Ni2FeSbO6 (R3), at 300 K
functional: r²SCAN+U
κ_L: 14 W m⁻¹ K⁻¹
monoisotopic lattice thermal conductivity: 14 W m⁻¹ K⁻¹
lattice thermal conductivity κ_L for 100 nm grains: 7.5 W m⁻¹ K⁻¹
lattice component of thermal diffusivity: 4.6 mm²/s
constant-volume heat capacity: 3.00 MJ/(m³ K)
heat-capacity-weighted anharmonic phonon linewidth as a percentage of frequency: 1.3